Calculated properties

Q: What does r²SCAN+rVV10 give for In4Te2S (P2/m)?
A: The theoretical density is 5.90 g/cm3, the energy relative to the most stable decomposition products is 28 meV per atom and the E_coh per atom is 3.09 eV per atom.

Q: What does DFT-r2SCAN give for AgHg3Ti3NbO12 (R-3)?
A: The theoretical density is 8.04 g/cm3, the energy relative to the most stable decomposition products is 61 meV per atom and the E_coh per atom is 5.02 eV per atom.

Q: What does r²SCAN+rVV10 give for CsKAs (P4/mbm)?
A: The theoretical density is 3.18 g/cm3, the energy relative to the most stable decomposition products is 103 meV per atom, the E_coh per atom is 2.02 eV per atom and the N(EF) is 0.44 per eV per atom.

Q: What does r²SCAN+rVV10 give for Pt2ThSe4 (I41/a)?
A: The theoretical density is 9.73 g/cm3, the energy relative to the most stable decomposition products is 70 meV per atom and the E_coh per atom is 5.22 eV per atom.

Q: What does DFT-r2SCAN give for Mo3AlGe3Si2 (P1)?
A: The theoretical density is 7.55 g/cm3, the energy relative to the most stable decomposition products is 39 meV per atom, the E_coh per atom is 4.86 eV per atom and the N(EF) is 0.32 per eV per atom.

Task: estimate the r²SCAN+U result for Magnéli phase V4O7.
Answer: theoretical density 4.71 g/cm3 and energy relative to the most stable decomposition products 2 meV per atom

Task: estimate the DFT-r2SCAN result for Mn2Fe2PS3 (Amm2).
Answer: theoretical density 4.53 g/cm3, energy relative to the most stable decomposition products 153 meV per atom and E_coh per atom 4.16 eV per atom

Q: What does DFT-r2SCAN give for HfPtZn2 (Fm-3m)?
A: The theoretical density is 13.69 g/cm3, the energy relative to the most stable decomposition products is 179 meV per atom, the E_coh per atom is 4.28 eV per atom and the N(EF) is 0.31 per eV per atom.